Computed values

Crystal	Space group	System	Theory	Remark	Electron affinity (EA) [eV]
Sn2PtS5Se	-	sheet	HSE12	doubtful	4.26
ScGaN$_{2}$	No. 166	(10$\bar{1}$0) facet, 5.4 Å film	PBEsol	-	2.67
MnAs$_{2}$F$_{12}$	No. 2	sheet, 1 layer	LDA+U	-	6.25
KPbF$_{2}$Br	No. 63	(100) facet, 8.9 Å film	r2SCAN	-	1.97